Q: What does DFT-PBEsol give for the band of the twist of CH2 bonded to two C (the higher in wavenumber of 2 such; one mode per cell) at the reacting site after the step O-H* + Ir(MeCp)(chd) → O-Ir(chd)* + MeCpH (chd = 1,3-cyclohexadiene) on hydroxylated α-cristobalite SiO2(101) (single silanols, 4.9 OH/nm²) (in-plane cell area of 1.6 nm²) (remark: not checked against measurements; the product may have lower forms; rough, from few k-points)?
A: The absolute IR intensity A per cell (E ∥ surface, both directions summed) is 4.3 km/mol.